First-principles data

Formula, Symmetry, Case, Theory, Lowest optical phonon at the zone centre (negative if imaginary) [cm⁻¹]
thallium arsenic selenide (Tl3AsSe3), R3m, pressurized to 0.5 GPa, HSE06, 18.34
Pb3As4, P-43m, -, PET-OMat-S (machine-learned potential), 59.35